First-principles data

* BaSr3F4I4, nanosheet: r²SCAN (remark: doubtful: the cell and its end members may not have kept one structure) mixing enthalpy ΔH_mix with respect to SrFI and BaFI in the same 2D structure 9.328 meV per atom
* Ba3SrF4I4, nanosheet: MACE-MPA-0 (machine-learned potential) (remark: doubtful: the cell and its end members may not have kept one structure) mixing enthalpy ΔH_mix with respect to SrFI and BaFI in the same 2D structure 6.844 meV per atom